Computed values

Calculations on an N vacancy with added F near the interface of SiO2 on the polar faces of GaN (3.9 Å into the GaN from interface 1, the Ga face, (0001), of GaN against SiO2) with r²SCAN (remark: one site in one model; shallow levels aren't counted) yield a stable defect charge at EF − EV = 0, with EV that of GaN of 2 e and a favored charge state under n-type-limit conditions, EF = EC of GaN of 0.00 e.
With HSE06, we obtain for interstitial O near the interface of HfO2 on GaN(0001) (5.4 Å into the GaN from interface 2, the N face, (000-1), of GaN against HfO2, bonded to 4 Ga at charge +2, bonded to 2 Ga + 1 N at charge 0) (remark: one site in one model; shallow levels aren't counted; includes a wider rearrangement of the stack; the defect moves or rebonds away from this site) a stable defect charge at EF − EV = 0, with EV that of GaN of 2 e and a favored charge state under n-type-limit conditions, EF = EC of GaN of 0.00 e.
With HSE06, we obtain for V_N near the Si₃N₄/GaN(11̄00) interface (site in the amorphous Si₃N₄ film, 2.5 Å off interface 2, CN = 3 (Si)) (remark: one site in one model; shallow levels aren't counted) a stable defect charge at EF − EV = 0, with EV that of GaN of 3 e and a favored charge state under n-type-limit conditions, EF = EC of GaN of 0.00 e.